Calculated properties

Compound; Case; Functional; Remark; 2D stress along the armchair axis (positive if tensile) [N/m]; 2D stress along the zigzag axis (positive if tensile) [N/m]
monolayer SnS in the SnS-type structure; biaxially strained by -2%, initialized in a polar state and then relaxed; r2SCAN; not checked against measurements; -0.63; -1.21
ML GeS (structure type: SnS); biaxially strained by +4%, initialized in a polar state and then relaxed; LDA; not checked against measurements; 1.77; 2.83
ML GeSe (structure type: SnS); initially polar structure relaxed at +4% armchair strain and fixed zigzag cell length; LDA; not checked against measurements; 1.15; 0.92
an SnS-type monolayer of SnTe; at +1% biaxial strain, relaxed from a polar start; LDA; not checked against measurements; 0.71; 0.74
ML SnSe (structure type: SnS); +4% uniaxial zigzag strain, no in-plane Poisson relaxation, optimization started from the polar phase; r2SCAN+rVV10; not checked against measurements; 0.67; 1.47